We ran DFT-PBEsol on a (112̄0)-oriented rhombohedral Ni₂Co₃ surface (space group R3̄m) (slab thickness = 6.1 Å) and found that its average DOS within approximately ±0.2 eV of the Fermi level is 1.235 states/eV per atom, its spin polarization near the Fermi level is -75.15 % and its maximum site-projected spin moment is 1.893 μB. When Te substituting for Mg in MgCu2SiS4 (space group Pmn21) (1 in 4) is calculated with DFT-HSE06, the calculated widest band gap in the vicinity of the Fermi level is 1.975 eV and the calculated energy of the lowest unoccupied state relative to the highest occupied state is 1.975 eV. Experimentally, undoped MgCu2SiS4 (orthorhombic, Pmn21) has a band gap of 3.2 eV. We ran DFT-r2SCAN on orthorhombic Co₄TaTi₃Si₄ (space group Pmm2) (remark: doubtful: it includes the strain energy of another functional's geometry) and found that its ΔHf is -0.37 eV per atom. When the (110) surface of Hf4TiZn5 (space group P4/mmm) (4.6 Å film) is calculated with DFT-PBEsol, the workfunction is 4.30 eV. We ran HSE12 on the (110) surface of Ti2Fe (space group I4/mmm) (12.5 Å film) and found that its average DOS within approximately ±0.2 eV of the Fermi level is 0.449 states/eV per atom. When triclinic niobium dioxide (NbO₂) (space group P1̄) is calculated with PBEsol+DMFT, the calculated band gap is 0.00 eV. Experiment gives NbO2 (I41/a) a band gap of 0.88 eV. We ran vdW-DF2 on a (112̄0)-oriented rhombohedral GaAgAu₂Sc₄ surface (space group R3̄m) (slab thickness = 11.9 Å) and found that its average DOS within approximately ±0.2 eV of the Fermi level is 1.007 states/eV per atom. We ran PET-OMat-S (machine-learned potential) on a (100)-oriented orthorhombic Mo₃W₂Ta₃ surface (space group Immm) (slab thickness = 6.4 Å) and found that its surface energy is 3.44 J/m^2. We ran HLE17 on Ag4SnBi (space group F-43m) and found that its average DOS within approximately ±0.4 eV of the Fermi level is 0.348 states/eV per atom. When a (100)-oriented orthorhombic Mo₂WNb surface (space group Immm) (slab thickness = 6.3 Å) is calculated with DFT-r2SCAN, the workfunction is 4.03 eV. We ran DFT-HSE06 on a (101̄0)-oriented hexagonal Na₃Ba₃As₂Bi surface (space group P6̄2m) (slab thickness = 21.2 Å) and found that its electron affinity (EA) is 1.54 eV. We ran B1WC on Sn substituting for Sb in SrCaSb (space group I4/mmm) (1 in 10) and found that its total spin magnetic moment of the cell is 1 μB and its maximum site-projected spin moment is 0.027 μB. We ran rev-vdW-DF2 on an isolated sheet of monoclinic In₂Sb₄Te₉ (space group Cm) (1-layer) (remark: doubtful) and found that its E_vac − E_VBM is 5.30 eV. When monoclinic CuAgO₂ (space group P2₁/c) is calculated with DFT-PBEsol, the shortest nearest-neighbor distance is 1.855 Å. We ran rev-vdW-DF2 on tetragonal ZnPd₂LaMg (space group I4̄m2) and found that its average DOS within approximately ±0.4 eV of the Fermi level is 0.487 states/eV per atom. We ran DFT-r2SCAN on neutral antisite As on the P sublattice (As_P) (site 2 of 2) in monoclinic Ga₇P₂As₅ (space group Cm) (supercell of 28 atoms) and found that its average outward movement of the atoms coordinating the defect site is 0.060 Å and its largest displacement of a host atom is 0.064 Å. We ran DFT-r2SCAN on Hf at the Nb position (Hf_Nb) in pyrochlore potassium niobate (substitution level 1/8) and found that its length of lattice vector a is 10.63 Å, its ⟨d⟩ from the doped site to its 6 NNs is 2.074 Å and its change in average atomic volume is 1.280 %. When a (100)-oriented monoclinic Mo₇W₅ surface (space group C2/m) (slab thickness = 20.0 Å) is calculated with HSE12, the workfunction is 4.73 eV. We ran DFT-PBEsol on monoclinic Al₂La₂SrGe₄ (space group Cm) and found that its average DOS within approximately ±0.4 eV of the Fermi level is 0.459 states/eV per atom and its energy of mixing ΔE_mix (reference states: Sr₃Al₂Ge₄ and La₃Al₂Ge₄, both in space group C2/m) is 26.01 meV atom⁻¹. When a (101̄0)-oriented hexagonal NiZrGe surface (space group P6₃mc) (slab thickness = 3.5 Å) is calculated with HSEsol, the average DOS within approximately ±0.2 eV of the Fermi level is 0.830 states/eV per atom. When a neutral Mo vacancy in Mo2Al (space group P-3m1) (27-atom cell) is calculated with r2SCAN+SOC, the average DOS within approximately ±0.4 eV of the Fermi level is 0.497 states/eV per atom. We ran DFT-HSE06 on the (001) surface of La2Au4Ag3 (space group Fmmm) (7.2 Å film) (remark: doubtful) and found that its average DOS within approximately ±0.2 eV of the Fermi level is 0.389 states/eV per atom. When a neutral In vacancy (site 1 of 2) in In2Ga2Al3P7 (space group R3m) (42-atom cell) is calculated with TM (remark: doubtful: the moment doesn't fit the electron count, so bands are partly filled on this k-mesh), the total spin magnetic moment of the cell is 1.222 μB and the maximum site-projected spin moment is 0.313 μB. We ran DFT-HSE06 on the (001) surface of NaSO4 (space group P-1) (11.5 Å film) and found that its surface energy is 0.21 J/m^2.